First-principles data

second transition state in the aqueous cleavage of the Si-Si bond of Si(AsH2)(SiH3)(OH)-SiH3 (a cluster model of silicon with arsenic) by F⁻, 3 further explicit waters, etchant at 1 mol/L, associative path; at this point: Si-Si breaks and H transfer by B3LYP-D4/C-PCM => Si-Si distance (bond to the leaving group) 3.518 Å, magnitude of the imaginary frequency 72 cm-1
sulfur–tin neutral-atom pair in isolation, lowest electronic state found by scalar-relativistic r2SCAN => highest occupied orbital energy (0.25 Å apart) -7.13 eV, highest occupied orbital energy (0.3 Å apart) -7.62 eV, highest occupied orbital energy (0.35 Å apart) -3.99 eV, highest occupied orbital energy (0.4 Å apart) -1.41 eV, highest occupied orbital energy (0.45 Å apart) -1.98 eV, highest occupied orbital energy (0.5 Å apart) -1.76 eV
CH3I adsorbed on Mo(111) by rev-vdW-DF2 (remark: this method missed its lab check) => adsorption energy (negative if bound) -1.15 eV, formation energy (against CH4(g), HI(g) and H2(g)) -0.49 eV
half-OH, half-H terminated Si(100)-(2×1) surface (one of each per dimer, every OH on the same side of the row) with F in place of 1.7 OH per nm², 1.18 nm² cell by RPBE//r2SCAN+rVV10 (remark: r2SCAN+rVV10 missed its lab check on level shifts) => shift of the vacuum level from the unmodified surface (against the potential deep in the slab) 0.47 eV
a-Ta2O5 slab with 4.7 surface OH per nm², reaction Ru(tmm)(CO)3 → Ru(tmm)(CO)2* + CO (Ru(tmm)(CO)3 = tricarbonyl(trimethylenemethane)ruthenium) at a full inhibitor layer of trimethoxy(propyl)silane (bound by Si(nPr)(OMe)3 + H* → SiC5H13O2* + CH4O; 1.6 per nm²), 1.27 nm² cell, gas at 10 Pa by transition-state theory on rev-vdW-DF2//r2SCAN+rVV10 (remark: not checked against measurements; one patch of a glass that a learned potential made; the slab has a lower form; with estimated vibrations) => Arrhenius activation energy of desorption of the gaseous product (250 °C) 0.21 eV, log10 of the rate constant of desorption of the gaseous product in s⁻¹ (250 °C) 12.3
a-WO3 vs. a-SiO2 substrate pair (the former modeling W native oxide with 4.1 OH/nm², the latter with 4.1 OH/nm²), initial uptake of (cyclopentadienyl)trimethoxohafnium with no inhibitor, precursor at 10 Pa by transition-state theory on rev-vdW-DF2//r2SCAN+rVV10 (no better than guessing on published processes) (remark: this method missed its lab check on sticking probabilities; first steps on ideal surfaces, not a film's selectivity; one patch of a glass that a learned potential made; the slab has a lower form; this approach missed its lab check on selectivity; uptake on oxidised W may be too high) => log10 of the uptake rate on oxidised W over that on SiO2 (150 °C) 0.0, log10 of the uptake rate on oxidised W over that on SiO2 (250 °C) 0.3, log10 of the uptake rate on oxidised W over that on SiO2 (350 °C) 1.6
low-density amorphous structure of InGaZnO4 at 4.75 grams per cubic centimetre, O atom (bonded to 1 In, 1 Ga and 1 Zn; 2.89 Å from the defect) at interstitial H (charge +1; as a hydroxyl; nearest metals Zn at 2.4 Å, Ga at 2.5 Å, Ga at 2.6 Å, In at 2.8 Å and In at 3.0 Å) by LAK on r2SCAN geometries (remark: such values missed their lab check; a learned potential made the glass; includes a lasting rearrangement of the glass) => quadrupole coupling C_Q of ¹⁷O 5.34 MHz
a free-standing (001) film of 2 cation layers cut from α-PbO2-type (Pbcn) GeO2, indexed on a 4.3 × 5.3 × 4.8 Å cell, bare by PBEsol on r2SCAN+rVV10 geometries (remark: not checked against measurements) => energy of the crystal that it was cut from relative to the bulk rutile (P42/mnm) phase 98.0 meV per cation
amorphous In-Zn oxide (In:Zn = 1:1), O atom (of a hydroxyl; neighbours Zn at 1.97 Å (which has 4 O), Zn at 2.06 Å (4 O), Zn at 2.46 Å (5 O); H at 1.024 Å; 1.02 Å from the defect) at interstitial H (charge +1; as a hydroxyl; nearest metals Zn at 2.2 Å, Zn at 2.3 Å, In at 2.4 Å, Zn at 2.8 Å and In at 2.9 Å) by LAK with a full core hole on r2SCAN geometries (remark: such values missed their lab check; a learned potential made the glass) => shift of the onset of the O K-edge absorption (relative to the same atom without the defect) 1.35 eV, shift of the centroid of the O K-edge absorption (relative to the same atom without the defect) 1.09 eV
the gas-phase dissociative ionization e⁻ + W(C2Me2)(CO)4 → W(C2Me2)(CO)3 + CO⁺ + 2 e⁻, C2Me2: 2-butyne by r2SCAN-D4//ωB97X-D3(BJ) (remark: not checked against measurements) => thermochemical threshold energy at 0 K 15.87 eV
CdTe (F-43m), 30° Shockley partial, Burgers vector 1/6⟨112⟩, line along ⟨110⟩, glide plane (111), core structure: glide set, unreconstructed, dipole array with cores 22 Å apart by r2SCAN meta-GGA (remark: not checked against measurements) => shortest Cd-Te bond (at the Te core) 2.76 Å, longest Cd-Te bond (at the Te core) 3.10 Å
B2 Ir3 Y1 (P6/mmm, No. 191), r2SCAN structure by LAK => product ρλ of resistivity and mean free path (constant mean free path, along a) 24.5 ×10⁻¹⁶ Ω m², product ρλ of resistivity and mean free path (constant mean free path, along c) 10.1 ×10⁻¹⁶ Ω m², product ρλ of resistivity and mean free path (constant mean free path, from the conductivity's mean over directions) 16.6 ×10⁻¹⁶ Ω m²
the gas-phase reaction SiH(NMe2)3 + H2O → SiH(NMe2)2(OH) + HNMe2 by ωB97M-V//PBE0-D3(BJ) (remark: not checked against measurements; the barrier from the reactants' complex may be much higher) => activation enthalpy at 298 K (one step, from separated reactants) 66.8 kJ/mol, Gibbs energy of activation at 298 K and 1 bar (one step, from separated reactants) 115 kJ/mol, Gibbs energy of activation at 500 K and 1 bar (one step, from separated reactants) 148 kJ/mol, Gibbs energy of activation at 700 K and 1 bar (one step, from separated reactants) 180 kJ/mol
Ni12 P7 Y2 (P-6, No. 174), r2SCAN structure by DFT (PBEsol) => mean Fermi velocity 1.96 ×10⁵ m/s
the reaction Co(acac)* + O* → Co* + CH3C(O)2CHC(CH3)O* on Co(0001), acac: acetylacetonate by r2SCAN+rVV10//rev-vdW-DF2 (remark: this method puts whole depositions too far uphill) => reaction energy (each species adsorbed separately) 0.31 eV
HfZrO4 (P-1), interstitial Fe, an ordered alloy by DD-RSH-CAM (remark: a lower state may be missing; a further charge may be stable; this method missed its lab check) => highest stable charge 4 e, lowest stable charge -2 e
a single Co adatom on bare cubic TaN(100), distorted, unreacted with the surface by RPBE (remark: the same calculation in r2SCAN+rVV10 missed its lab check; a soft, vacancy-free slab, unlike the real crystal) => binding energy against the free atom (positive if bound) 2.51 eV
HfO2 (Pca21), N on O's site, charge +2, spin 1/2, on the O site with 3 Hf at a mean 2.10 Å, about C1 symmetry, nucleus: N with 1 O at 1.39 Å and 2 Hf at 2.10 to 2.20 Å, part of the defect and with the most spin by HSE06 hybrid DFT (remark: the electron may be partly the host's own) => net p spin on the atom (in its PAW sphere) 0.509 electrons
sinoite (Si2N2O), point defect Cu_Si, charge -1, spin 1, about C1 symmetry, nucleus: Si with 1 O at 1.64 Å and 3 N at 1.69 to 1.74 Å, 3.08 Å from the atom with the most spin by DD-PBE0 on HSE06 geometries => net spin on the atom (in its Voronoi cell) 0.009 electrons
the reaction CH2CO* → CH2* + CO* on Si-terminated MnP-type RhSi(011) (axes b < a < c) by RPBE//rev-vdW-DF2 (remark: not checked against measurements) => reaction energy (each species adsorbed separately) 0.16 eV
wurtzite GaN with Zn on 33.3% of the cation sites and Ta on 16.7% of the cation sites, stress-free, one quasi-random Ga24Zn16Ta8N48 cell by HSE06 hybrid DFT (remark: this method missed its lab check) => theoretical band gap (counting any defect levels) 2.09 eV
gas-phase dissociative ionization e⁻ + CoCp(CO)2 → Co(CO)2 + Cp⁺ + 2 e⁻ by r2SCAN-D4//ωB97X-D3(BJ) (remark: not checked against measurements) => thermochemical threshold energy at 0 K 11.97 eV
β-MoSi2 (P6222, No. 180), point defect Cu_i by DD-RSH-CAM + a hydrogenic model with r2SCAN's band mass (remark: an unsure finite-size correction; a lower state may be missing; less sure for a partly filled d or f shell; this method missed its lab check) => transition level above valence band (+1/0) 0.36 eV, transition level below conduction band (+1/0) 0.00 eV
gaseous NiBr2⁺, rearranged, cation of: nickel dibromide by ωB97M-V//ωB97X-D3(BJ) (remark: a ground state's spin is unsure; spin-contaminated) => ground-state spin multiplicity 2